Within HSE06@PBE, CuAu-ordered GaAlN2 (+1% (001) biaxial strain) is found to have a calculated smallest direct gap of 4.111 eV.
Within r²SCAN, ZrW2 (Fd-3m, cubic) (remark: without LO-TO splitting) is found to have a highest zone-center phonon frequency of 257 cm⁻¹.